Computed values

| Formula | Symmetry | Theory | Remark | Energy of mixing from In2Se5 and Al2Se5 in the Cc structure [meV/atom] |
|---|---|---|---|---|
| ordered Al1.5In0.5Se5 | #1 | LDA | doubtful: it includes the strain energy of another functional's geometry | 5.124 |